[DFT-LDA] wurtzite-type Al₀.₈₃Sc₀.₁₇N with charge-balanced vacancy concentrations of 4.17% on the cation sublattice and 4.17% on the N sublattice, 0 GPa, Al₃₈Sc₈N₄₆ quasirandom supercell, single configuration: c-axis longitudinal speed of sound under open-circuit conditions = 8.62 km/s
[DFT-LDA] wz-AlN:Mg,Ge with 16.7% Mg and 16.7% Ge as percentages of all cation sites, 0 GPa, Al₃₂Mg₈Ge₈N₄₈ quasirandom supercell, single configuration: c-axis longitudinal speed of sound under open-circuit conditions = 9.76 km/s
[r²SCAN] wz-AlN:Be,Sn with 16.7% Be and 16.7% Sn as percentages of all cation sites, 0 GPa, Al₃₂Be₈Sn₈N₄₈ quasirandom supercell, single configuration: c-axis longitudinal speed of sound under open-circuit conditions = 9.32 km/s
[GGA-PBEsol] Al₀.₇₅Sc₀.₂₅N (wurtzite), Y content 16.7% of cation sites, (0001) film, -3% biaxial strain, one Al₂₈Sc₁₂Y₈N₄₈ SQS (remark: not checked against measurements): c-axis longitudinal speed of sound under open-circuit conditions = 8.12 km/s
[GGA-PBEsol] wurtzite AlN with Zn on 4.17% of the cation sites and Ti on 4.17% of the cation sites, stress-free, one quasi-random Al44Zn2Ti2N48 cell: c-axis longitudinal speed of sound under open-circuit conditions = 10.28 km/s
[GGA-PBEsol] wz-AlN:Zn,V with 4.17% Zn and 2.08% V as percentages of all cation sites, 0 GPa, Al₄₅Zn₂VN₄₈ quasirandom supercell, single configuration: c-axis longitudinal speed of sound under open-circuit conditions = 10.38 km/s
[r²SCAN+rVV10] wurtzite GaN with Li on 12.5% of the cation sites and Nb on 12.5% of the cation sites, stress-free, one quasi-random Ga36Li6Nb6N48 cell (remark: not checked against measurements; the gap is narrow, which makes responses unsure): c-axis longitudinal speed of sound under open-circuit conditions = 6.47 km/s
[r²SCAN] wurtzite GaN with Sb on 8.33% of the cation sites, stress-free, one quasi-random Ga44Sb4N48 cell (remark: not checked against measurements): c-axis longitudinal speed of sound under open-circuit conditions = 7.51 km/s
[GGA-PBEsol] GaN (wurtzite), La content 16.7% of cation sites, (0001) film, +1% biaxial strain, one Ga₄₀La₈N₄₈ SQS (remark: not checked against measurements): c-axis longitudinal speed of sound under open-circuit conditions = 6.60 km/s
[GGA-PBEsol] wurtzite Al0.75Sc0.25N with Ga on 16.7% of the cation sites, (0001) film at -1% biaxial strain, one quasi-random Al28Sc12Ga8N48 cell (remark: not checked against measurements): c-axis longitudinal speed of sound under open-circuit conditions = 8.72 km/s
[r²SCAN] AlN (wurtzite), Sc content 50% of cation sites, (0001) film, -3% biaxial strain, one Al₂₄Sc₂₄N₄₈ SQS (remark: not checked against measurements): c-axis longitudinal speed of sound under open-circuit conditions = 8.35 km/s
[r²SCAN] wz-AlN:Ga,Y with 8.33% Ga and 8.33% Y as percentages of all cation sites, 0 GPa, Al₄₀Ga₄Y₄N₄₈ quasirandom supercell, single configuration: c-axis longitudinal speed of sound under open-circuit conditions = 9.80 km/s